Calculated properties

When Sc<sub>5</sub>Ir<sub>3</sub> intermetallic [P4/ncc] is calculated with DFT (r2SCAN), the bulk modulus is 113 GPa.

When LiVO<sub>2</sub>(OH)<sub>2</sub> [P2<sub>1</sub>] is calculated with hybrid DFT (HSE06), the theoretical band gap is 5.32 eV.

When Na<sub>2</sub>TiTaAl<sub>4</sub> intermetallic [P4/mmm] is calculated with DFT (r2SCAN), the density is 4.22 g/cm³, the energy above competing phases is 250 meV/atom, the cohesive energy is 3.70 eV/atom and the states at Fermi level is 0.65 per eV per atom.

We ran hybrid DFT (HSE06) on HfTiSiN<sub>4</sub> [P4<sub>1</sub>22] and found that its theoretical least direct gap is 0.25 eV and its theoretical band gap with spin-orbit coupling is 0.23 eV.

We ran DFT (r2SCAN) on Rb<sub>6</sub>Al<sub>3</sub>H<sub>4</sub>F<sub>11</sub> [P-42m] and found that its volume is 19.9 Å³/atom.

We ran DFT (r2SCAN) on manganese iron rhodium antimonide (Mn<sub>2</sub>FeRh<sub>4</sub>Sb) [I4/mmm] and found that its theoretical band gap is 0.00 eV.

We ran r2SCAN+rVV10 on Li2Mg2Sb2H [P-42m] (no spin) and found that its density is 3.47 g/cm³ and its cohesive energy is 2.67 eV/atom.

When titanium oxide (TiO<sub>2</sub>) [P321] is calculated with DFT (r2SCAN), the shear modulus is 104 GPa and the Young's modulus is 270 GPa. Experimentally, TiO2 (phase not stated) has a shear modulus of 112 GPa and a Young's modulus of 284.2 GPa (ceramic, pore-free).